Calculated properties

| Compound | Symmetry | System | Functional | Remark | Result |
|---|---|---|---|---|---|
| PtPd3Ga4 | R3 | neutral vacant Pt site, supercell size: 32 atoms, reference: pure elements | DFT-PBEsol | - | formation energy 1.8 eV |
| theta-Al2O3 | C2/m | neutral O vacancy (site 1 of 3), 30-atom cell, O-rich | DFT-PBEsol | - | formation energy 6.3 eV |
| (001) TaNb2Si6 surface | C222 | 13.1-Å-thick slab | DFT-r2SCAN | - | density of electronic states g(E) within roughly 0.2 eV on either side of the Fermi level 0.569 states/eV per atom |
| Nb4AlB | P4/mcc | neutral vacant Nb site, supercell size: 24 atoms, reference: pure elements | OFR2 | doubtful: it includes the strain energy of another functional's geometry | formation energy 4.0 eV |
| In2PSb | Cm | (010) surface, 4.4 Å film | DFT-HSE06 | - | average nearest-neighbor distance ⟨dNN⟩ 2.570 Å; separation of the film's two opposite outermost atomic planes 3.346 Å; smallest interatomic separation 2.486 Å |
| (001) CrB-type YSi surface | - | 17.1-Å-thick slab | DFT-HSE06 | - | density of electronic states g(E) within roughly 0.2 eV on either side of the Fermi level 0.428 states/eV per atom |
| (110) Rh4PtAl5 surface | P4/mmm | 8.3-Å-thick slab | BEEF-vdW | - | E_vac − EF 4.9 eV |
| (10-10) Nb6CN2 surface | P-31m | 9.2-Å-thick slab | DFT-PBEsol | - | surface energy per unit area 3.0 J/m2 |